Calculated properties

Calculations on the gas-phase reaction RuO4 + Si(NH2)(OSiH3)3 → RuO3(OSi(OSiH3)3)(NH2) (second reactant: a molecular model of an amino group on oxide; surface modeled: silicon oxynitride) with transition-state theory with Eckart tunneling on ωB97M-V//ωB97X-D3(BJ) (ωB97X-V for some structures) (remark: not checked against measurements; one step's saddle wasn't found in DFT) yield a log10 of the high-pressure-limit rate constant (cm³ molecule⁻¹ s⁻¹) at 100 °C of -27.5, a log10 of the high-pressure-limit rate constant (cm³ molecule⁻¹ s⁻¹) at 200 °C of -25.2, a log10 of the high-pressure-limit rate constant (cm³ molecule⁻¹ s⁻¹) at 300 °C of -23.6 and a log10 of the high-pressure-limit rate constant (cm³ molecule⁻¹ s⁻¹) at 400 °C of -22.5.
With transition-state theory with Eckart tunneling on r2SCAN-D4//ωB97X-D3(BJ), we obtain for gas-phase ligand exchange between SiF4 and BH3 to form SiHF3 and BH2F (remark: not checked against measurements) a log10 of the high-pressure-limit rate constant (cm³ molecule⁻¹ s⁻¹) at 100 °C of -19.8, a log10 of the high-pressure-limit rate constant (cm³ molecule⁻¹ s⁻¹) at 200 °C of -18.3, a log10 of the high-pressure-limit rate constant (cm³ molecule⁻¹ s⁻¹) at 300 °C of -17.3 and a log10 of the high-pressure-limit rate constant (cm³ molecule⁻¹ s⁻¹) at 400 °C of -16.6.
Calculations on the gas-phase abstraction CuI + CH3 → Cu + CH3I with transition-state theory with Eckart tunneling on PBE0-D3(BJ)//ωB97X-D3(BJ) (remark: not checked against measurements) yield a log10 of the high-pressure-limit rate constant (cm³ molecule⁻¹ s⁻¹) at 100 °C of -15.4, a log10 of the high-pressure-limit rate constant (cm³ molecule⁻¹ s⁻¹) at 200 °C of -14.6, a log10 of the high-pressure-limit rate constant (cm³ molecule⁻¹ s⁻¹) at 300 °C of -14.1 and a log10 of the high-pressure-limit rate constant (cm³ molecule⁻¹ s⁻¹) at 400 °C of -13.8.
With transition-state theory with Eckart tunneling on PW6B95-D3(BJ)//ωB97X-D3(BJ), we obtain for the gas-phase abstraction Pt(MeCp)(CH3)3 + OH → Pt(cyclo[C(CH2)CHCHCHCH])(CH3)3 + H2O (remark: not checked against measurements) a log10 of the high-pressure-limit rate constant (cm³ molecule⁻¹ s⁻¹) at 100 °C of -12.2, a log10 of the high-pressure-limit rate constant (cm³ molecule⁻¹ s⁻¹) at 200 °C of -12.4, a log10 of the high-pressure-limit rate constant (cm³ molecule⁻¹ s⁻¹) at 300 °C of -12.5 and a log10 of the high-pressure-limit rate constant (cm³ molecule⁻¹ s⁻¹) at 400 °C of -12.6.
Calculations on the gas-phase reaction MoOCl4 + cyclo[OSiH2OSiH2OSiH2] → MoO(OSiH2OSiH2OSiH2Cl)Cl3 (second reactant: a molecular model of a siloxane ring of three Si; surface modeled: silica) with transition-state theory with Eckart tunneling on r2SCAN-D4//ωB97X-D3(BJ) (remark: not checked against measurements) yield a log10 of the high-pressure-limit rate constant (cm³ molecule⁻¹ s⁻¹) at 100 °C of -25.3, a log10 of the high-pressure-limit rate constant (cm³ molecule⁻¹ s⁻¹) at 200 °C of -23.1, a log10 of the high-pressure-limit rate constant (cm³ molecule⁻¹ s⁻¹) at 300 °C of -21.7 and a log10 of the high-pressure-limit rate constant (cm³ molecule⁻¹ s⁻¹) at 400 °C of -20.6.
With transition-state theory with Eckart tunneling on r2SCAN-D4//ωB97X-D3(BJ), we obtain for the gas-phase reaction HCl + cyclo[OSiH2OSiH2] → HOSiH2OSiH2Cl (second reactant: a molecular model of a siloxane ring of two Si; surface modeled: silica) (remark: not checked against measurements; part of the path wasn't followed, so the barrier may be higher) a log10 of the high-pressure-limit rate constant (cm³ molecule⁻¹ s⁻¹) at 100 °C of -16.6, a log10 of the high-pressure-limit rate constant (cm³ molecule⁻¹ s⁻¹) at 200 °C of -15.7, a log10 of the high-pressure-limit rate constant (cm³ molecule⁻¹ s⁻¹) at 300 °C of -15.1 and a log10 of the high-pressure-limit rate constant (cm³ molecule⁻¹ s⁻¹) at 400 °C of -14.7.
With transition-state theory with Eckart tunneling on CCSD(T)//ωB97X-D3(BJ), we obtain for the gas-phase silylation NbCl5 + SiH2Cl2 → Nb(SiHCl2)Cl4 + HCl (remark: not checked against measurements; its basis overbinds saddles with such heavy atoms, so the barrier is probably too low) a log10 of the high-pressure-limit rate constant (cm³ molecule⁻¹ s⁻¹) at 100 °C of -32.9, a log10 of the high-pressure-limit rate constant (cm³ molecule⁻¹ s⁻¹) at 200 °C of -29.0, a log10 of the high-pressure-limit rate constant (cm³ molecule⁻¹ s⁻¹) at 300 °C of -26.5 and a log10 of the high-pressure-limit rate constant (cm³ molecule⁻¹ s⁻¹) at 400 °C of -24.7.
Calculations on the gas-phase ligand exchange Ru(dmpd)2 + AlH3 → RuH(dmpd) + AlH2(dmpd) (dmpd: 2,4-dimethylpentadienyl) with transition-state theory with Eckart tunneling on PBE0-D3(BJ)//ωB97X-D3(BJ) (remark: not checked against measurements; in ωB97M-V at 300 °C it's limited by the products' separation, so only an upper bound; one step's saddle wasn't found in DFT) yield a log10 of the high-pressure-limit rate constant (cm³ molecule⁻¹ s⁻¹) at 100 °C of -29.1, a log10 of the high-pressure-limit rate constant (cm³ molecule⁻¹ s⁻¹) at 200 °C of -24.1, a log10 of the high-pressure-limit rate constant (cm³ molecule⁻¹ s⁻¹) at 300 °C of -20.8 and a log10 of the high-pressure-limit rate constant (cm³ molecule⁻¹ s⁻¹) at 400 °C of -18.5.